First-principles data

[PBEsol] Ba2AlTe4 (P21/m), neutral Te vacancy (site 2 of 3), 28-atom cell (remark: doubtful: the cells may differ in a second way, such as a distortion that only some of them made, so their differences needn't come from the stated change): density of states within about 0.4 eV of the Fermi energy = 0.046 states/eV per atom
[HSE03] Ge3Ti5 (P6_3/mcm), Li on the Ge site (Li_Ge), 16.7% Li-doped: density of states within about 0.4 eV of the Fermi energy = 0.624 states/eV per atom
[r²SCAN] In3Rh7 (P-1): density of states within about 0.4 eV of the Fermi energy = 1.011 states/eV per atom
[HSE12s] AuGa2Se4 (P-42m), Ge on the Ga site (Ge_Ga), 1 of 8 replaced: density of states within about 0.4 eV of the Fermi energy = 0.377 states/eV per atom
[PBEsol] C3Si7Sn2 (Cm): density of states within about 0.4 eV of the Fermi energy = 0.196 states/eV per atom
[r2SCAN+SOC] NbSn3S8 (P3m1), Br substituting for S (site 3 of 8), 1 in 24: density of states within about 0.4 eV of the Fermi energy = 0.278 states/eV per atom
[HSE06] AlB2-type B2Ti (P6/mmm), Rh on the Ti site (Rh_Ti), 1 of 8 replaced: density of states within about 0.4 eV of the Fermi energy = 0.167 states/eV per atom
[HSE06] CGa2V6 (I4/mmm), neutral missing Ga atom (Va_Ga), 36-atom supercell (remark: doubtful: the average over energy may be far from the value at the Fermi level itself, and can even change the other way): density of states within about 0.4 eV of the Fermi energy = 0.485 states/eV per atom
[r²SCAN] CoFe2Pt9 (P4/mmm), neutral Pt-on-Fe antisite defect (Pt_Fe), 48-atom supercell (remark: not the ground state): density of states within about 0.4 eV of the Fermi energy = 0.780 states/eV per atom, spin polarization near the Fermi level = -18.50 %, total spin magnetic moment of the cell = 45.3 Bohr magnetons, largest atomic spin magnetic moment = 3.573 Bohr magnetons
[r²SCAN] Ga3PtSr (I4mm), Zn on the Pt site (Zn_Pt), 1 of 5 replaced: density of states within about 0.4 eV of the Fermi energy = 0.383 states/eV per atom
[LDA] CoMn4Ni3 (Im-3m): density of states within about 0.4 eV of the Fermi energy = 0.913 states/eV per atom, spin polarization near the Fermi level = 0.80 %, largest atomic spin magnetic moment = 3.254 Bohr magnetons
[rev-vdW-DF2] Ge4Ni2Pd (R-3m), Pt on the Ni site (Pt_Ni), 1 of 8 replaced: density of states within about 0.4 eV of the Fermi energy = 0.363 states/eV per atom